Compound; Symmetry; Method; Result
NaSH·H2O; C2/m; r2SCAN+rVV10 shifted to the HSE06 gap; "refractive index n for 589 nm light polarised at 38° to the c axis 1.60; index of refraction along b at a wavelength of 589 nm 1.62; n(589 nm) at 50° from the a axis 1.66"
Ba4PbS5; I4; r2SCAN shifted to the HSE06 gap+SOC; "index of refraction at 589 nm for light polarized perpendicular to the c-axis 2.44; refractive index n in the crystallographic c direction at λ = 589 nm 2.49"
CuN4O10; P21/m; r2SCAN+rVV10 shifted to the HSE06 gap; "n(589 nm) at 47° from the a axis 1.82; refractive index n for 589 nm light polarised at 37° to the c axis 1.92; index of refraction along b at a wavelength of 589 nm 2.06"
TbB3O6; Pbcn; r2SCAN shifted to the HSE06 gap; "RI at 589 nm (along a) 1.74; index of refraction along b at a wavelength of 589 nm 1.71; refractive index n in the crystallographic c direction at λ = 589 nm 1.74"
Ba2HOI; C2/m; r2SCAN+rVV10 shifted to the HSE06 gap; "n(589 nm) at 5° from the a axis 1.94; refractive index at 589 nm nearly normal to the ab plane 1.97; index of refraction along b at a wavelength of 589 nm 1.98"
Ba4AgF10; R-3m; r2SCAN shifted to the HSE06 gap; "index of refraction at 589 nm for light polarized perpendicular to the c-axis 1.86; refractive index n in the crystallographic c direction at λ = 589 nm 1.60"
Rb2BaCr2O8; R-3m; r2SCAN shifted to the HSE06 gap; "index of refraction at 589 nm for light polarized perpendicular to the c-axis 1.98; refractive index n in the crystallographic c direction at λ = 589 nm 1.97"
CeCm(PO4)2; I-4m2; r2SCAN+U shifted to the HSE06 gap; "index of refraction at 589 nm for light polarized perpendicular to the c-axis 1.71; refractive index n in the crystallographic c direction at λ = 589 nm 1.78"
La2MgMnSe5; Cmc21; r2SCAN shifted to the HSE06 gap; "RI at 589 nm (along a) 3.02; index of refraction along b at a wavelength of 589 nm 3.02; refractive index n in the crystallographic c direction at λ = 589 nm 3.00"
KNaMnO2; Cccm; r2SCAN+U shifted to the HSE06 gap; "RI at 589 nm (along a) 1.84; index of refraction along b at a wavelength of 589 nm 1.82; refractive index n in the crystallographic c direction at λ = 589 nm 1.85"
C32H24N2O2; P-1; r2SCAN+rVV10 shifted to the HSE06 gap; "n(589 nm) at 51° from the a axis 1.67; n(589 nm) at 39° from the a axis 2.09; refractive index n for 589 nm light polarised at 31° to the c axis 2.37"
chalcopyrite MgSnAs2; -; r2SCAN+rVV10 shifted to the HSE06 gap; "index of refraction at 589 nm for light polarized perpendicular to the c-axis 3.72; refractive index n in the crystallographic c direction at λ = 589 nm 3.82"
C15H9F5N2O2; P-1; r2SCAN+rVV10 shifted to the HSE06 gap; "principal refractive index at 589 nm (25° from b) 1.50; n(589 nm) at 33° from the a axis 1.90; refractive index n for 589 nm light polarised at 26° to the c axis 1.98"
C13H21NaO4; P1; r2SCAN+rVV10 shifted to the HSE06 gap; "principal refractive index at 589 nm (44° from b) 1.57; n(589 nm) at 3° from the a axis 1.66; refractive index n for 589 nm light polarised at 41° to the c axis 1.70"
Ag3SiP7; P21/m; r2SCAN shifted to the HSE06 gap; "index of refraction at 589 nm for light polarized perpendicular to the ab-plane 4.18; RI at 589 nm (along a) 5.02; index of refraction along b at a wavelength of 589 nm 5.00"
TlF4; C2/m; r2SCAN+rVV10 shifted to the HSE06 gap; "refractive index n for 589 nm light polarised at 36° to the c axis 1.55; index of refraction along b at a wavelength of 589 nm 1.56; n(589 nm) at 22° from the a axis 1.70"
KBi3O4Cl2; Amm2; r2SCAN shifted to the HSE06 gap+SOC; "RI at 589 nm (along a) 2.31; index of refraction along b at a wavelength of 589 nm 2.31; refractive index n in the crystallographic c direction at λ = 589 nm 2.11"
C6H8MnO4; C2/c; r2SCAN+rVV10 shifted to the HSE06 gap; "refractive index (589 nm, nearly ⊥ bc plane) 1.56; index of refraction along b at a wavelength of 589 nm 1.61; refractive index n for 589 nm light polarised at 4° to the c axis 1.66"
C18H32O22Y2; P-1; r2SCAN+rVV10 shifted to the HSE06 gap; "n(589 nm) at 36° from the a axis 1.60; refractive index n for 589 nm light polarised at 31° to the c axis 1.76; principal refractive index at 589 nm (37° from b) 2.03"
SmPaGe2O8; I-4m2; r2SCAN shifted to the HSE06 gap; "index of refraction at 589 nm for light polarized perpendicular to the c-axis 1.94; refractive index n in the crystallographic c direction at λ = 589 nm 2.03"
Li2Ba2UO6; R-3m; r2SCAN shifted to the HSE06 gap; "index of refraction at 589 nm for light polarized perpendicular to the c-axis 1.92; refractive index n in the crystallographic c direction at λ = 589 nm 2.00"
RbHTeOF4; C2/c; r2SCAN shifted to the HSE06 gap; "refractive index (589 nm, nearly ⊥ bc plane) 1.54; index of refraction along b at a wavelength of 589 nm 1.57; refractive index n for 589 nm light polarised at 5° to the c axis 1.58"
CsNa2PuI6; R3; r2SCAN+rVV10 shifted to the HSE06 gap; "index of refraction at 589 nm for light polarized perpendicular to the c-axis 1.85; refractive index n in the crystallographic c direction at λ = 589 nm 1.86"
AcH(CN2); Cmcm; r2SCAN shifted to the HSE06 gap; "RI at 589 nm (along a) 1.96; index of refraction along b at a wavelength of 589 nm 2.40; refractive index n in the crystallographic c direction at λ = 589 nm 1.96"